Simulation summary

Ga2Al4AsSb5 (P3m1) was studied in r²SCAN, where its cell parameter a equals 4.303 Å and its c lattice constant equals 21.04 Å.
Within r²SCAN, Ag_Sc^0 in ScAg2Sb (P4/mmm) (32-atom host supercell) is found to have an average outward breathing displacement of the defect's nearest neighbours of -0.024 Å and a greatest distance moved by any host atom of 0.063 Å.
Within HSEsol, P_Sb (site 2 of 2) in ordered AlAs0.4Sb0.6 (Cm) (1 in every 9 substituted) is found to have a calculated largest energy gap near the Fermi level of 1.472 eV and a calculated gap between the highest occupied and lowest unoccupied levels of 1.472 eV.
Within rev-vdW-DF2, a nanosheet of Hf2ZrTaS8 (C2/m) (2 monolayers) is found to have a WF of 5.46 eV.